First-principles data

According to PBEsol, the Rh-Co-Ni compound Rh$_3$Co$_4$Ni (Pm) (remark: doubtful) has a density of states within about 0.2 eV of the Fermi level of 1.321 states/eV per atom. According to PET-OMat-S (machine-learned potential), Mg$_2$Cd$_5$O$_7$ (magnesium cadmium oxide) (Imm2) has a bulk modulus of 96 GPa.